When monoclinic K₂LaP₂S₇ (space group P2₁/c, no. 14) is calculated with r2SCAN+rVV10, the elastic constant (C44) is 11.5 GPa, the elastic constant (C55) is 19.7 GPa, the elastic constant (C66) is 7.0 GPa, the elastic constant (C15) is 7.6 GPa, the elastic constant (C25) is 3.8 GPa and the elastic constant (C35) is 9.8 GPa.